According to r2SCAN with half a core hole, an O atom (of a hydroxyl; neighbours In at 2.03 Å (which has 4 O), In at 2.17 Å (6 O); H at 0.969 Å; 0.97 Å from the defect) at interstitial H (charge +1; as a hydroxyl; nearest metals In at 2.4 Å, In at 2.4 Å, In at 3.0 Å, Ga at 3.1 Å and Ga at 3.1 Å) in In-Ga-O in the amorphous phase (In:Ga at. ratio 2:1) (broadening width 1 eV, energies corrected to reproduce the experimental peak in ZnO) (remark: such values missed their lab check; a learned potential made the glass) has an onset of the O K-edge absorption (where the cross-section reaches 0.25 Mb) of 532.82 eV, a centroid of the O K-edge absorption (over 528 to 548 eV) of 540.16 eV, a peak energy of the O K-edge absorption (1st of 3 peaks) of 536.2 eV, a peak energy of the O K-edge absorption (2nd of 3 peaks) of 540.1 eV and a peak energy of the O K-edge absorption (3rd of 3 peaks) of 546.3 eV. At the r2SCAN with a full core hole level, an O atom (of a hydroxyl; neighbours Zn at 2.03 Å (which has 4 O), Zn at 2.07 Å (5 O), In at 2.35 Å (6 O); H at 0.970 Å; 0.97 Å from the defect) at interstitial H (charge +1; as a hydroxyl; nearest metals In at 2.5 Å, Zn at 2.5 Å, Zn at 2.5 Å, Ga at 2.8 Å and Zn at 3.1 Å) in am-InGaZnO4 (broadening width 1 eV, energies corrected to reproduce the experimental peak in ZnO) (remark: such values missed their lab check; a learned potential made the glass) shows an onset of the O K-edge absorption (where the cross-section reaches 0.25 Mb) of 533.66 eV, a centroid of the O K-edge absorption (over 528 to 548 eV) of 539.00 eV, a peak energy of the O K-edge absorption (1st of 2 peaks) of 536.1 eV and a peak energy of the O K-edge absorption (2nd of 2 peaks) of 540.2 eV. According to r2SCAN with half a core hole, an O atom (neighbours Ga at 1.89 Å (which has 4 O), Ga at 1.91 Å (4 O), Zn at 2.11 Å (4 O), Zn at 2.20 Å (4 O)) in Ga-Zn-O in the amorphous phase (Ga:Zn at. ratio 2:1) (quenched sample no. 2, free of defects, convolved with a 1 eV broadening function, energies calibrated on the observed peak of ZnO) (remark: such values missed their lab check; a learned potential made the glass) has an onset of the O K-edge absorption (where the cross-section reaches 0.25 Mb) of 532.89 eV, a centroid of the O K-edge absorption (over 528 to 548 eV) of 538.77 eV, a peak energy of the O K-edge absorption (1st of 2 peaks) of 535.0 eV and a peak energy of the O K-edge absorption (2nd of 2 peaks) of 538.2 eV. At the r2SCAN with half a core hole level, the mean spectrum of 8 random O atoms in amorphous Ga-Zn oxide (Ga:Zn = 1:1) (defect-free, quenched sample 1, 1 eV broadening, energy scale calibrated to ZnO's measured peak) (remark: such values missed their lab check; a learned potential made the glass) shows an onset of the O K-edge absorption (where the cross-section reaches 0.25 Mb) of 532.32 eV, a centroid of the O K-edge absorption (over 528 to 548 eV) of 539.08 eV and a peak energy of the O K-edge absorption (the only peak) of 535.2 eV. At the LAK with a full core hole on r2SCAN geometries level, an O atom (of a hydroxyl; neighbours Zn at 1.96 Å (which has 4 O), Zn at 1.99 Å (4 O), In at 2.18 Å (4 O); H at 1.008 Å; 1.01 Å from the defect) at interstitial H (charge +1; as a hydroxyl; nearest metals Zn at 2.4 Å, Zn at 2.4 Å, In at 2.6 Å, Ga at 2.7 Å and In at 2.9 Å) in amorphous In-Ga-Zn oxide (In:Ga:Zn = 5:1:6) (1 eV broadening, energy scale calibrated to ZnO's measured peak) (remark: such values missed their lab check; a learned potential made the glass) shows an onset of the O K-edge absorption (where the cross-section reaches 0.25 Mb) of 533.91 eV, a centroid of the O K-edge absorption (over 528 to 548 eV) of 539.62 eV and a peak energy of the O K-edge absorption (the only peak) of 539.4 eV. At the r2SCAN with half a core hole level, an O atom (neighbours Ga at 1.85 Å (which has 4 O), Ga at 1.89 Å (4 O), In at 2.45 Å (5 O)) in In-Ga-O in the amorphous phase (In:Ga at. ratio 1:2) (quenched sample no. 8, free of defects, convolved with a 1 eV broadening function, energies calibrated on the observed peak of ZnO) (remark: such values missed their lab check; a learned potential made the glass) shows an onset of the O K-edge absorption (where the cross-section reaches 0.25 Mb) of 532.17 eV, a centroid of the O K-edge absorption (over 528 to 548 eV) of 538.73 eV, a peak energy of the O K-edge absorption (1st of 3 peaks) of 533.9 eV, a peak energy of the O K-edge absorption (2nd of 3 peaks) of 535.5 eV and a peak energy of the O K-edge absorption (3rd of 3 peaks) of 542.8 eV. At the r2SCAN with half a core hole level, an O atom (neighbours Ga at 1.81 Å (which has 4 O), Zn at 1.98 Å (5 O), In at 2.09 Å (5 O); 2.96 Å from the defect) at an O vacancy (charge +2; the missing O was bonded to 3 In and 1 Ga; nearest metals Ga at 2.1 Å, In at 2.3 Å, In at 2.4 Å, In at 2.8 Å and Zn at 2.9 Å) in a-In–Ga–Zn–O with cation ratio In:Ga:Zn = 3:2:1 (broadening width 1 eV, energies corrected to reproduce the experimental peak in ZnO) (remark: such values missed their lab check; a learned potential made the glass; includes a lasting rearrangement of the glass) shows an onset of the O K-edge absorption (where the cross-section reaches 0.25 Mb) of 531.75 eV, a centroid of the O K-edge absorption (over 528 to 548 eV) of 539.06 eV, a peak energy of the O K-edge absorption (1st of 2 peaks) of 534.8 eV and a peak energy of the O K-edge absorption (2nd of 2 peaks) of 538.7 eV. According to LAK with a full core hole on r2SCAN geometries, an O atom (neighbours In at 2.03 Å (which has 4 O), In at 2.11 Å (5 O), In at 2.13 Å (6 O); 3.08 Å from the defect) at an O vacancy (charge +2; the missing O was bonded to 2 In and 1 Ga; nearest metals Ga at 2.0 Å, In at 2.5 Å, In at 3.0 Å, In at 3.2 Å and Ga at 3.4 Å) in In-Ga-O in the amorphous phase (In:Ga at. ratio 3:1) (broadening width 1 eV, energies corrected to reproduce the experimental peak in ZnO) (remark: such values missed their lab check; a learned potential made the glass; includes a lasting rearrangement of the glass) has an onset of the O K-edge absorption (where the cross-section reaches 0.25 Mb) of 530.95 eV, a centroid of the O K-edge absorption (over 528 to 548 eV) of 538.37 eV, a peak energy of the O K-edge absorption (1st of 4 peaks) of 533.1 eV, a peak energy of the O K-edge absorption (2nd of 4 peaks) of 536.0 eV, a peak energy of the O K-edge absorption (3rd of 4 peaks) of 538.4 eV and a peak energy of the O K-edge absorption (4th of 4 peaks) of 543.5 eV. At the LAK with a full core hole on r2SCAN geometries level, an O atom (neighbours Ga at 1.91 Å (which has 4 O), Zn at 1.94 Å (4 O), Zn at 1.99 Å (3 O), Zn at 2.13 Å (4 O); 2.28 Å from the defect) at an O vacancy (charge +2; the missing O was bonded to 1 Ga and 3 Zn; nearest metals Zn at 2.2 Å, Zn at 2.3 Å, Zn at 2.3 Å, Ga at 2.7 Å and Zn at 3.2 Å) in amorphous In-Ga-Zn oxide (In:Ga:Zn = 1:1:2) (1 eV broadening, energy scale calibrated to ZnO's measured peak) (remark: such values missed their lab check; a learned potential made the glass) shows an onset of the O K-edge absorption (where the cross-section reaches 0.25 Mb) of 532.00 eV, a centroid of the O K-edge absorption (over 528 to 548 eV) of 538.50 eV, a peak energy of the O K-edge absorption (1st of 2 peaks) of 535.4 eV and a peak energy of the O K-edge absorption (2nd of 2 peaks) of 542.2 eV. According to r2SCAN with a full core hole, an O atom (neighbours Ga at 1.95 Å (which has 5 O), Ga at 2.10 Å (5 O), In at 2.14 Å (5 O), In at 2.17 Å (6 O); 2.45 Å from the defect) at an O vacancy (charge 0; the missing O was bonded to 1 In, 2 Ga and 1 Zn; nearest metals Ga at 1.5 Å, Zn at 1.7 Å, Ga at 2.3 Å, In at 2.3 Å and Ga at 3.5 Å) in a-In–Ga–Zn–O with cation ratio In:Ga:Zn = 1:4:1 (broadening width 1 eV, energies corrected to reproduce the experimental peak in ZnO) (remark: such values missed their lab check; a learned potential made the glass) has an onset of the O K-edge absorption (where the cross-section reaches 0.25 Mb) of 532.10 eV, a centroid of the O K-edge absorption (over 528 to 548 eV) of 538.98 eV, a peak energy of the O K-edge absorption (1st of 4 peaks) of 533.5 eV, a peak energy of the O K-edge absorption (2nd of 4 peaks) of 538.2 eV, a peak energy of the O K-edge absorption (3rd of 4 peaks) of 541.6 eV and a peak energy of the O K-edge absorption (4th of 4 peaks) of 546.0 eV. According to r2SCAN with half a core hole, an O atom (neighbours Ga at 1.87 Å (which has 5 O), Zn at 1.91 Å (4 O), Zn at 1.96 Å (4 O)) in amorphous Ga-Zn oxide (Ga:Zn = 1:5) (defect-free, quenched sample 1, 1 eV broadening, energy scale calibrated to ZnO's measured peak) (remark: such values missed their lab check; a learned potential made the glass) has an onset of the O K-edge absorption (where the cross-section reaches 0.25 Mb) of 532.16 eV, a centroid of the O K-edge absorption (over 528 to 548 eV) of 538.88 eV, a peak energy of the O K-edge absorption (1st of 2 peaks) of 535.2 eV and a peak energy of the O K-edge absorption (2nd of 2 peaks) of 539.4 eV. At the LAK with a full core hole on r2SCAN geometries level, an O atom (neighbours Zn at 1.98 Å (which has 4 O), In at 2.10 Å (5 O), Zn at 2.12 Å (5 O), In at 2.23 Å (5 O)) in In-Zn-O in the amorphous phase (In:Zn at. ratio 1:2) (quenched sample no. 4, free of defects, convolved with a 1 eV broadening function, energies calibrated on the observed peak of ZnO) (remark: such values missed their lab check; a learned potential made the glass) shows an onset of the O K-edge absorption (where the cross-section reaches 0.25 Mb) of 531.46 eV, a centroid of the O K-edge absorption (over 528 to 548 eV) of 538.43 eV, a peak energy of the O K-edge absorption (1st of 4 peaks) of 533.9 eV, a peak energy of the O K-edge absorption (2nd of 4 peaks) of 537.0 eV, a peak energy of the O K-edge absorption (3rd of 4 peaks) of 542.0 eV and a peak energy of the O K-edge absorption (4th of 4 peaks) of 544.9 eV. According to LAK with a full core hole on r2SCAN geometries, an O atom (neighbours Zn at 1.92 Å (which has 4 O), Zn at 1.97 Å (4 O), Zn at 2.03 Å (3 O), Zn at 2.04 Å (4 O); 3.44 Å from the defect) at an O vacancy (charge 0; the missing O was bonded to 4 Zn; nearest metals Zn at 1.6 Å, Zn at 1.9 Å, Zn at 1.9 Å, Zn at 3.0 Å and In at 3.6 Å) in a-In–Ga–Zn–O with cation ratio In:Ga:Zn = 1:1:4 (broadening width 1 eV, energies corrected to reproduce the experimental peak in ZnO) (remark: such values missed their lab check; a learned potential made the glass) has an onset of the O K-edge absorption (where the cross-section reaches 0.25 Mb) of 531.94 eV, a centroid of the O K-edge absorption (over 528 to 548 eV) of 538.28 eV, a peak energy of the O K-edge absorption (1st of 2 peaks) of 535.8 eV and a peak energy of the O K-edge absorption (2nd of 2 peaks) of 545.4 eV. According to r2SCAN with a full core hole, an O atom (neighbours Ga at 1.82 Å (which has 4 O), Ga at 1.95 Å (4 O), Zn at 1.99 Å (4 O)) in Ga-Zn-O in the amorphous phase (Ga:Zn at. ratio 5:1) (quenched sample no. 6, free of defects, convolved with a 1 eV broadening function, energies calibrated on the observed peak of ZnO) (remark: such values missed their lab check; a learned potential made the glass) has an onset of the O K-edge absorption (where the cross-section reaches 0.25 Mb) of 532.30 eV, a centroid of the O K-edge absorption (over 528 to 548 eV) of 538.77 eV, a peak energy of the O K-edge absorption (1st of 5 peaks) of 533.6 eV, a peak energy of the O K-edge absorption (2nd of 5 peaks) of 536.8 eV, a peak energy of the O K-edge absorption (3rd of 5 peaks) of 539.5 eV and a peak energy of the O K-edge absorption (4th of 5 peaks) of 541.3 eV. According to LAK with a full core hole on r2SCAN geometries, an O atom (neighbours In at 2.10 Å (which has 5 O), In at 2.18 Å (5 O), In at 2.33 Å (6 O)) in amorphous In-Zn oxide (In:Zn = 5:1) (defect-free, quenched sample 1, rearranged to a lower form, 1 eV broadening, energy scale calibrated to ZnO's measured peak) (remark: such values missed their lab check; a learned potential made the glass) has an onset of the O K-edge absorption (where the cross-section reaches 0.25 Mb) of 530.71 eV, a centroid of the O K-edge absorption (over 528 to 548 eV) of 537.86 eV, a peak energy of the O K-edge absorption (1st of 3 peaks) of 532.2 eV, a peak energy of the O K-edge absorption (2nd of 3 peaks) of 536.8 eV and a peak energy of the O K-edge absorption (3rd of 3 peaks) of 546.1 eV. At the LAK with a full core hole on r2SCAN geometries level, an O atom (neighbours Ga at 1.84 Å (which has 4 O), Ga at 1.88 Å (5 O), Zn at 2.03 Å (4 O)) in a-In–Ga–Zn–O with cation ratio In:Ga:Zn = 1:2:1 (quenched sample no. 5, free of defects, convolved with a 1 eV broadening function, energies calibrated on the observed peak of ZnO) (remark: such values missed their lab check; a learned potential made the glass) shows an onset of the O K-edge absorption (where the cross-section reaches 0.25 Mb) of 532.36 eV, a centroid of the O K-edge absorption (over 528 to 548 eV) of 538.41 eV, a peak energy of the O K-edge absorption (1st of 2 peaks) of 535.9 eV and a peak energy of the O K-edge absorption (2nd of 2 peaks) of 544.9 eV.